Calculated properties

Within HSE06, Cs4Sn(SH)3(SeH)3 in R3c, no. 161 is found to have a calculated band gap of 4.11 eV.
LuInF6 in R-3, no. 148 was studied in r²SCAN, where its calculated band gap equals 5.70 eV.
WSi2 in C222 was studied in r²SCAN, where its calculated band gap equals 0.00 eV. Experimentally, WSi2 (hexagonal, P6222) has a band gap of 0.4 eV (film, from temperature dependence of resistivity, resistivity versus temperature).
Within HSE06, AuSbF6 in P-1, no. 2 is found to have a calculated band gap of 2.81 eV.
NaLiAl2Te4 in I-4 was studied in HSE06, where its calculated band gap equals 3.22 eV.
Within DD-r2SCANH with spin-orbit coupling, Be2Sn3Se3S3Cl4 in P-1, no. 2 is found to have a calculated band gap of 2.47 eV.
Within HSE06, KCu2NbSe4 in Ama2, no. 40 is found to have a calculated band gap of 2.22 eV.
Bi3AsSe3 in P21/m, no. 11 was studied in HSEsol, where its calculated band gap equals 0.70 eV.
Within r2SCAN+D4, LiBiO2(OH)2 in Pm, no. 6 is found to have a calculated band gap of 1.48 eV.
Within HSE06, LaIn3S6 in P21/m is found to have a calculated band gap of 1.97 eV.
Sr2CdIrO6 in P21/c, no. 14 was studied in HSE06, where its calculated band gap equals 1.99 eV.
Within HSE06, ordered Mg0.2Hg0.8Te in I-4m2, no. 119 is found to have a calculated band gap of 0.49 eV.
Within HSE06+D3, BaCd2ZnTe4 in I-4, no. 82 is found to have a calculated band gap of 0.19 eV.
CdHSF in Pmn21, no. 31 was studied in r2SCAN+rVV10, where its calculated band gap equals 2.10 eV.
LiMg8Zn8Si16P31 in P1, no. 1 was studied in LAK, where its calculated band gap equals 1.23 eV.
DyCuS2 in R-3m, no. 166 was studied in r²SCAN (remark: 4f levels left out), where its calculated band gap equals 2.06 eV.
Within HSE06, CaAlGeN3 in Cc, no. 9 is found to have a calculated band gap of 4.68 eV.
CaAl2O4 (monocalcium aluminate) in P21/m, no. 11 was studied in PBE0, where its calculated band gap equals 7.66 eV.
Cu2ReO5 in C2/m, no. 12 was studied in HSE06, where its calculated band gap equals 1.36 eV.
BeAl2SiN4 in Pmn21 was studied in HSE06, where its calculated band gap equals 6.39 eV.
Cu2Au3Al12Si in C2/m, no. 12 was studied in r²SCAN, where its calculated band gap equals 0.00 eV.
Within r²SCAN, CuSb in Pmma, no. 51 is found to have a calculated band gap of 0.00 eV.
Within HSE06, In8W7Se15S7 in R3, no. 146 is found to have a calculated band gap of 0.98 eV.
Within HSE06, Ca4SnAs4 in P212121, no. 19 is found to have a calculated band gap of 1.31 eV.
CsCuMoS4 in I-4, no. 82 was studied in r²SCAN, where its calculated band gap equals 1.49 eV.
Within r²SCAN, BeSiN2 (beryllium silicon nitride) in Pna21, no. 33 is found to have a calculated band gap of 5.95 eV.
Cs2SmYS4 in Pmma, no. 51 was studied in r²SCAN (remark: 4f levels left out), where its calculated band gap equals 2.58 eV.
Within HSE06, SiAs4Te7 in P-3m1, no. 164 is found to have a calculated band gap of 0.34 eV.
TlCoO2(OH)2 in Pc, no. 7 was studied in HSE06, where its calculated band gap equals 2.69 eV.
CsBa6Zr7O21 in R-3, no. 148 was studied in PBEsol, where its calculated band gap equals 0.00 eV.
Sr10As2Se7 in C2/m was studied in HSE06, where its calculated band gap equals 1.02 eV.
Within r2SCANh, Bi4Nb10WTcO36 in P-1 is found to have a calculated band gap of 2.09 eV.